Calculations on intact adsorbed hexafluoroacetylacetone (enol) on bare Ru(0001) (coverage 0.99 per nm²) with r2SCAN on r2SCAN+rVV10 geometries yield a surface work function in the presence of the adsorbate of 5.21 eV.
With HSE06-D3(BJ)//r2SCAN+rVV10, we obtain for the reaction SiCl4(g) → SiCl3* + Cl* (dissociative adsorption) at two neighbouring atoms of a step's edge (bare Si and bare Si) on otherwise H-covered 4H-SiC(000-1) with bilayer steps (2.62 nm² cell) (remark: r2SCAN+rVV10 missed its lab check on barriers; a spin crossing wasn't calculated; a structure isn't fully relaxed; its electronic state is in doubt) an E_TS − E(separated reactants) of -0.14 eV.